Simulation summary

When an N atom (bonded to 2 C, and to Si of the surface) of intact adsorbed pyridine on fluorine-terminated (101) surface of α-cristobalite SiO2 with 4.9 F atoms/nm² (surface concentration Γ = 0.61 nm⁻²) is calculated with r2SCAN ΔSCF on r2SCAN+rVV10 geometries (remark: not checked against measurements), the core-level N 1s binding-energy shift (relative to N bonded to 2 C in gaseous pyridine) is 1.75 eV, the initial-state part of the N 1s shift (relative to N bonded to 2 C in gaseous pyridine) is 2.68 eV and the final-state (screening) part of the N 1s shift (relative to N bonded to 2 C in gaseous pyridine) is -0.93 eV.

We ran r2SCAN ΔSCF on a N vacancy defect (Vac_{N}) in Si2N2O (disilicon dinitride oxide) (Cmc2_1) (charge +1, atom: N with 3 Si at 1.70 to 1.75 Å, 2.7 Å from the defect) (remark: such values missed their lab check) and found that its core-level N 1s binding-energy shift (relative to the perfect crystal) is 0.84 eV, its initial-state part of the N 1s shift (relative to the perfect crystal) is 1.06 eV and its final-state (screening) part of the N 1s shift (relative to the perfect crystal) is -0.22 eV.

We ran PBEsol ΔSCF on r2SCAN+rVV10 geometries on an N atom (in H7HfIN3Si; bonded to 2 H and Hf; accepting an H bond from N; one of 2 alike) of the adsorbed product of the step Hf-N-H* + SiH2I2 → Hf-N-SiH2I* + HI (earlier: HfCl4 binds at N-H and loses Cl as HCl, then NH3 replaces the grafted group's Cl with NH2, releasing HCl (three times)) on (0001) surface of β-Si3N4 with NH2 and NH coverages of 6.0 and 6.0 nm⁻² (surface concentration Γ = 0.67 nm⁻²) (remark: not checked against measurements; the product may have lower forms) and found that its core-level N 1s binding-energy shift (relative to N bonded to 3 H in gaseous NH3) is -4.65 eV.